Simulation summary

Within DFT (r2SCAN), cubic Laves phase EuPt2 is found to have an energy of formation of -1.09 eV/atom.
Within HISS, MgAu5As (P4/mmm) is found to have a density of states within about 0.4 eV of the Fermi level of 0.317 states/eV per atom.
A neutral H vacancy in SrH2S2 (P-3m1) (45-atom cell) was studied in r2SCAN+D3(BJ), where its mean outward shift of the defect site's first shell of neighbours equals -0.003 Å and its largest shift of a host atom equals 0.078 Å.
The (100) surface of AgBiSF2 (Cmcm) (3.8 Å film) was studied in DFT (r2SCAN), where its ionization energy equals 6.42 eV.
Within HISS, the ScTi2Ga4 (101) surface (I4/mmm) (16.6 Å film) is found to have a density of states within about 0.2 eV of the Fermi level of 0.494 states/eV per atom.
Nb4Ir5Zn (P4/mmm) was studied in DFT (PBEsol), where its density of states within about 0.2 eV of the Fermi level equals 0.789 states/eV per atom, its shear modulus (Hill average) equals 110.6 GPa, its Young's modulus (Hill average) equals 291.7 GPa, its elastic constant C11 equals 432.3 GPa, its elastic constant C12 equals 141.7 GPa and its elastic constant C13 equals 221.4 GPa.
Within DFT (r2SCAN), Pb_In (site 1 of 2) in YZnIn6 (P4/mmm) (1 in 24) is found to have a density of states within about 0.4 eV of the Fermi level of 0.456 states/eV per atom.
Sr2TcO4 (I4/mmm) was studied in DFT (r2SCAN), where its density of states within about 0.2 eV of the Fermi level equals 0.308 states/eV per atom.
Ir_Co in L21 FeCo2Ge (1 in 16) was studied in DFT (r2SCAN), where its net spin moment of the cell equals 48 μB and its largest spin moment on one atom equals 3.181 μB.
Va_Te× (site 3 of 8) in HfZr2PtTe8 (P3m1) (36-atom cell, from the pure elements) was studied in optB88-vdW (remark: doubtful: it includes the strain energy of another functional's geometry), where its defect formation energy equals 2.80 eV.
Within DFT (r2SCAN), the Pd4As (101) surface (P-421c) (7.6 Å film) is found to have a density of states within about 0.2 eV of the Fermi level of 0.552 states/eV per atom.
Within HSE12, Fe_V (site 2 of 3) in NbV3O8 (Cm) (11.1% Fe) is found to have a net spin moment of the cell of 13 μB and a largest spin moment on one atom of 3.452 μB.
Within DFT (PBEsol), Va_In× (site 1 of 4) in In9Sn2Bi (P4/mmm) (24-atom cell, from the pure elements) is found to have a defect formation energy of 0.45 eV.
the PtZnIn (110) surface (F-43m) (6.5 Å film) was studied in TM, where its density of states within about 0.2 eV of the Fermi level equals 0.495 states/eV per atom.
V4NiPd2 (Cmmm) was studied in mBEEF, where its density of states within about 0.4 eV of the Fermi level equals 1.067 states/eV per atom.
PtPd2Au (C2/m) was studied in MGGAC, where its density of states within about 0.2 eV of the Fermi level equals 1.229 states/eV per atom and its mean Fermi velocity equals 3.215 10⁵ m/s.
the CaCo4In6 (100) surface (I-42m) (9.9 Å film) was studied in DFT (r2SCAN), where its mean distance to the nearest neighbour equals 2.569 Å, its distance between the film's outermost nuclei equals 8.944 Å and its shortest distance between two atoms equals 2.283 Å.
Within DFT-LDA, the (11-20) surface of BaCuBi (P-6m2) (11.6 Å film) is found to have a density of states within about 0.2 eV of the Fermi level of 0.179 states/eV per atom.
Within DFT (r2SCAN), Hf4GeC2P (P-6m2) is found to have a volume of 15.5 Å³/atom.
Within DFT (r2SCAN), Ga13N2 (R-3m) is found to have a density of states within about 0.4 eV of the Fermi level of 0.175 states/eV per atom, a shear modulus (Hill average) of 38.12 GPa, a Young's modulus (Hill average) of 97.88 GPa, an elastic constant C11 of 125.0 GPa, an elastic constant C12 of 45.99 GPa and an elastic constant C13 of 45.48 GPa.
Within DFT (PBEsol), the NbWMo4 (100) surface (Cmm2) (7.9 Å film) is found to have a theoretical band gap of 0.00 eV.
V2MoS6 (C2/m) was studied in r2SCAN+D3(BJ), where its lattice constant a equals 15.02 Å, its lattice constant b equals 3.184 Å, its lattice constant c equals 7.049 Å, its density equals 4.099 g/cm³, its mean distance to the nearest neighbour equals 2.306 Å and its β of the conventional cell equals 110.3 °.
B_C (4-fold site) in ordered Sn0.5Si3.5Ge3C (Cm) (1 in 6) was studied in DFT (PBEsol), where its substitution energy equals -0.70 eV.
A neutral Pd-on-P antisite in MgPd3P (P-1) (30-atom cell, from the pure elements) was studied in r2SCAN+rVV10 (remark: doubtful: it includes the strain energy of another functional's geometry), where its defect formation energy equals 1.88 eV.
Ti5O2 (C2/c) was studied in DFT (r2SCAN), where its density of states within about 0.4 eV of the Fermi level equals 0.601 states/eV per atom.
Ag_Mn (next to 6 Al and 6 Mn) in γ2-Mn5Al8 (R3m) (1 in 10) was studied in r2SCAN+rVV10, where its density of states within about 0.4 eV of the Fermi level equals 0.495 states/eV per atom, its spin polarisation near the Fermi level equals -28.01 % and its largest spin moment on one atom equals 3.531 μB.
Within optB86b-vdW, the ordered MgS0.5Se0.5 (010) surface (Pmmn) (21.3 Å film) (remark: doubtful: it includes the strain energy of another functional's geometry) is found to have a surface energy of 0.57 J/m2.
Within PET-OMat-S (machine-learned potential), a neutral Ge interstitial in Y4FeGe8 (Pmm2) (26-atom cell, from the pure elements) is found to have a defect formation energy of 0.83 eV.
Within hybrid DFT (HSE06), Va_As× (site 2 of 2) in Ca3YHf2As6 (C2/m) (36-atom cell) is found to have a density of states within about 0.4 eV of the Fermi level of 0.074 states/eV per atom.
The (100) surface of CaZn3Al (I4mm) (4.2 Å film) was studied in r2SCAN+D3(BJ), where its surface energy equals 1.16 J/m2.
Si_Ga (next to 4 Sb) in ordered Ga0.75Al0.25As0.25Sb0.75 (Pmm2) (1 in 12) was studied in hybrid DFT (HSE06) (remark: doubtful: it includes the strain energy of another functional's geometry), where its substitution energy equals 1.76 eV.
The (110) surface of AgTeSe4 (P2/c) (4.0 Å film) was studied in DFT (r2SCAN), where its density of states within about 0.2 eV of the Fermi level equals 0.261 states/eV per atom.